Calculated properties

crystal & symmetry & system & theory & remark & length of the most stretched W–C bond at 15% tensile strain [Å] & length of the most stretched W–C bond at 17.5% tensile strain [Å] & length of the most stretched W–C bond at 20% tensile strain [Å] & length of the most stretched W–C bond at 22.5% tensile strain [Å] & length of the most stretched W–C bond at 25% tensile strain [Å] & length of the most stretched W–C bond at 27.5% tensile strain [Å] \\
\hline
WC & P$\bar{6}$m2 & WC-type phase, hydrostatically compressed to 8 GPa, then stretched along [0001], other stresses kept at their preload values, stress and strain measured from the preloaded state & r2SCAN & past the first instability in r2SCAN & 2.301 & 2.322 & 2.343 & 2.364 & 2.384 & 2.406 \\